OsHfGe (P-62m, hexagonal)
functional: DFT-r2SCAN
remark: not checked against measurements; the lattice has imaginary phonons at 295 K in one or more functionals
Fermi surface area summed over both spins: 19.1 Å⁻²
mean Fermi velocity: 5.65 ×10⁵ m/s
density of states at the Fermi level: 0.398 states/(eV atom)

MoCo2B4 (Immm)
functional: DFT-HSE06
remark: not checked against measurements; this method has a lower state, which isn't used
Fermi surface area summed over both spins: 20.9 Å⁻²
mean Fermi velocity: 5.97 ×10⁵ m/s
density of states at the Fermi level: 0.192 states/(eV atom)